Calculated properties

interstitial In near the interface of amorphous SiO2 on amorphous InGaZnO4 (model 2), 0.6 Å into the amorphous SiO2 from interface 1, bonded to 6 O at charge +3, bonded to 6 O at charge +1 by TASK (remark: one site in one model; includes a wider rearrangement of the stack; not converged with the cell's size; the same calculation in HSE06 missed its lab check) -> +3/+1 trap level above the valence band edge of amorphous InGaZnO₄ 1.71 eV